Simulation summary

Calculations on Al2 Au1 Ni3 (space group P6/mmm) with r2SCAN meta-GGA yield an electronic DOS in a window of about ±0.2 eV centered on the Fermi energy of 0.638 states/eV per atom.
With rVV10, we obtain for C<sub>12</sub>H<sub>10</sub>Cl<sub>2</sub>ZnN<sub>2</sub>O<sub>4</sub> (space group P-1) an average electron effective mass of 2.75 mₑ.
Calculations on Fe5 Ni2 Pt1 (space group I4/mmm) with HSEsol yield a calculated bandgap of 0.00 eV.
Calculations on C6 Mn23 (space group Fm-3m) (pressurized to 3 GPa) with DFT (PBEsol) (remark: doubtful) yield a magnetization M of 0.36 μ_B/atom.
Calculations on LuSiO (space group R-3m) with TM yield a volume per atom of 16.1 Å3/atom.
Calculations on Ag2CuIn (space group P3m1) (at 16 GPa) with PET-MAD-S 1.6 (machine-learned potential) yield a volume per atom of 15.2 Å3/atom.
With HSE06 hybrid DFT, we obtain for As1 F6 Li1 Rb2 (space group Fm-3m) (uniaxial [001] strain of -1.2%) a calculated minimum direct band gap of 6.264 eV, a strain energy of 0.131 meV atom⁻¹ and a uniaxial tensile stress (negative in compression) of -0.246 GPa.
With MACE-MPA-0 (machine-learned potential), we obtain for Al3 Pt1 Ti2 (space group P6<sub>3</sub>/mmc) a formation enthalpy of -0.71 eV atom⁻¹.